Simulation summary

crystal	system	method	remark	d(Si–Cl) at the transition state for the bond being cleaved [Å]	magnitude of the imaginary vibrational wavenumber at the saddle point, slab kept rigid [cm⁻¹]	Bader charge on the adsorbate in the transition state (net) [e]	change in forward activation energy on including zero-point energy [eV]
the reaction SiCl4* → SiCl3* + Cl* on Si-terminated CoSi2(111) precovered with 3.4 (EtCp) per nm²	1.49 nm² cell	rev-vdW-DF2	the layer has a lower arrangement that the search missed; the barrier may be too low, as DFT didn't follow the whole path	2.56	154	-0.63	-0.05
the reaction Si2Cl6* → SiCl2SiCl3* + Cl* on Si-terminated C54-TiSi2(111) precovered with 1.7 C6H6 per nm²	1.82 nm² cell	rev-vdW-DF2	-	2.18	65	-0.39	-0.02
SiH2Cl2* → SiH2Cl* + Cl* over Si-terminated TaSi2(10-12) in the presence of 3.9 N(CH3)2 per nm²	1.53 nm² cell	rev-vdW-DF2	the layer rearranges into a higher form than its reference, and a lower one may exist; further bonds break past the saddle	2.44	104	-1.10	-0.10
decomposition of SiHCl3* to SiHCl2* + Cl* on the Co/Si termination of CoSi(100) in the presence of preadsorbed cobalt (20.5 atoms/nm²)	1.17 nm² cell	rev-vdW-DF2	further bonds break past the saddle	2.13	135	-0.17	-0.02